Simulation summary

Hf2Mo (P4/mmm) | PBEsol | V/N 19.0 A^3/atom
TeO3 (R-3c), -1% biaxial strain in the (0001) plane | HSE06 | calculated minimum vertical band gap 3.067 eV | total energy per atom referenced to zero strain 1.374 meV atom⁻¹ | direction-averaged in-plane stress σip (positive for tension) -1.565 GPa
AgTl2GaF6 (P-3m1) | PBEsol | V/N 18.5 A^3/atom
GaAlZn2Ag2Te6 (P1) | HSE06 | lowest optical phonon frequency at Γ (imaginary shown as negative) 35.10 cm^-1
AlGa2P3 (I-4m2), at 6 GPa | r2SCAN | relative change in volume ΔV/V0 -5.750 %
SnGaO2 (R-3m) | RPA@r²SCAN | enthalpy of formation -1.57 eV atom⁻¹
La2MgGeO6 (C2/m) | r2SCAN | lowest optical phonon frequency at Γ (imaginary shown as negative) 52.64 cm^-1 | average ε∞ 4.386 | direction-averaged n(0) 2.094
RhReZr2 (P4/mmm) | MACE-MPA-0 (machine-learned potential) (remark: without LO-TO splitting) | maximum zone-center phonon frequency (no LO-TO splitting) 231 cm^-1